With hybrid DFT (HSE06), we obtain for the (001) facet of AgMg2GaTe4 in I-42m, tetragonal (terminated by half a plane of Mg, with 2 Te beneath, from the bulk band edges) a CBM depth below vacuum of 4.47 eV.

With DFT (r2SCAN), we obtain for the (001) facet of Sr3Zn2In4 in C2/m, monoclinic (In-terminated, with Zn beneath) an outward relaxation of surface In atoms relative to the slab center of -1.02 Å.

With r2SCAN with HSE06 band edges, we obtain for the N_Se defect in Al2Se3 in Cc, monoclinic (site 4a at 0.36 0.41 0.12) (remark: further charges may be stable) a zero-phonon line for electron capture in charge state 0 of 2.24 eV, a lattice relaxation energy for electron capture by the 0 charge state of 0.52 eV, a mean phonon energy ħω for electron capture at q = 0 of 35 meV, a HR factor S, lower limit (e⁻ capture, charge state 0) of 14.6, a classical barrier height Eb for radiationless electron capture at defect charge 0 of 1.43 eV and a luminescence band maximum for radiative capture of an electron by the defect with charge 0 of 1.72 eV.

Calculations on the (10-11) facet of ZnGeAs2 in R3m, rhombohedral (As-terminated, with Ge beneath) with DFT (r2SCAN) yield a work function φ of 5.23 eV.

Calculations on the (101) facet of Zr2Sb in I4/mmm, tetragonal (Zr-terminated, with Zr and Sb beneath) with DFT (r2SCAN) yield a work function φ of 3.07 eV.

Calculations on the (11-1) facet of Cu2Ga2TeS3 in C2, monoclinic (CuGaTeS-terminated, with Cu beneath, from the bulk band edges) with hybrid DFT (HSE06) yield a CBM depth below vacuum of 3.82 eV.

Calculations on the (111) facet of C8H4N4O2Pb in C2221, orthorhombic (H-terminated, with N beneath, from the bulk band edges) with r2SCAN+rVV10 yield an E_vac − E_VBM of 6.73 eV.

Calculations on the random-alloy phase of Cu2ZnGeS2.5Se1.5 in I-42m, tetragonal with hybrid DFT (HSE06) yield a bandgap to the lowest conduction state at the zone-edge wave vector (0.5, 0.5, 0) of 1.52 eV.

With r2SCAN with HSE06 band edges, we obtain for the Ho_Mg defect in CsMgH3 in R-3m, rhombohedral (site 6c at 0 0 0.38) (remark: further charges may be stable) an unpaired electron count excluding 4f shells at charge +1 of 0.00 and an unpaired electron count excluding 4f shells at charge 0 of 1.

Calculations on the (111) facet of PbSe2 in C2/m, monoclinic (Se-terminated, with Se and Pb beneath, from the bulk band edges) with r2SCAN+rVV10 yield an E_vac − E_VBM of 4.94 eV.

With r2SCAN+rVV10 with HSE06 band edges, we obtain for the N_O defect in C16H12K2O6 in P21/c, monoclinic (site 4e at 0.42 0.24 0.42, in equilibrium with the phases into which the crystal would decompose) a formation energy (EF = Eg/2) of 1.18 eV.

With DFT (r2SCAN), we obtain for the (010) facet of Pt3Ge2 in Cmcm, orthorhombic (terminated by 2 Pt, with Ge beneath) a work function φ of 4.95 eV.

With DFT (r2SCAN), we obtain for the (11-20) facet of ZrCo3B2 in R-3m, rhombohedral (Zr3Co3-terminated, with B beneath) a work function φ of 4.76 eV.

Calculations on Sc_Zr-Al_Zr in m-ZrO2 with DFT (r2SCAN) (remark: the host may rearrange around Al_Zr–Sc_Zr(0)) yield a pair binding energy (energy cost of separating the pair) for (Al_Zr-Sc_Zr)^{×} from Al_Zr^{×} + Sc_Zr^{×} of 0.65 eV.

With DFT (r2SCAN), we obtain for the random-alloy phase of AlxTi1−xN (x = 0.875) in P63mc, hexagonal a V/N of 10.7 Å3/atom.

Calculations on the (10-11) facet of D019 WIr3 in P63/mmc, hexagonal (terminated by 2 Ir, with WIr beneath) with DFT (r2SCAN) yield an azimuthally averaged tensile surface stress of 4.7 N/m.